Simulation summary

compound; space group; case; method; remark; result
Ti3AlC; C2/m; Co substituting for Al, 1 in 7; HSE06; -; "density of states within about 0.4 eV of the Fermi energy 0.420 states/eV per atom; spin polarization near the Fermi level 1.74 %; net spin magnetisation per cell 1.304 μB; maximum local spin moment 2.078 μB"
RuLa3Te; C2/m; -; TM; doubtful: the cells may differ in a second way, such as a distortion that only some of them made, so their differences needn't come from the stated change; density of states within about 0.4 eV of the Fermi energy 0.726 states/eV per atom
Mn2YB2; I4/mmm; substitutional Ga impurity at the B site, 1 out of 10; GGA-PBEsol; -; "density of states within about 0.4 eV of the Fermi energy 0.783 states/eV per atom; spin polarization near the Fermi level 22.67 %; net spin magnetisation per cell 11.05 μB; maximum local spin moment 1.236 μB"
GaHf3N2; P63/mmc; -; MGGAC; -; density of states within about 0.4 eV of the Fermi energy 0.329 states/eV per atom
CrSi; P4/nmm; neutral Si vacancy, 32-atom cell; HSE06; -; density of states within about 0.4 eV of the Fermi energy 0.328 states/eV per atom
InMnV6; Pm-3; neutral In antisite on the Mn site, supercell of 32 atoms; r2SCAN+rVV10; -; density of states within about 0.4 eV of the Fermi energy 0.976 states/eV per atom
WMoO3; R3c; -; HSE06; -; density of states within about 0.4 eV of the Fermi energy 0.090 states/eV per atom
Au2MgCaBa; I-4m2; substitutional Ag impurity at the Mg site, 1 out of 5; r²SCAN; -; density of states within about 0.4 eV of the Fermi energy 0.572 states/eV per atom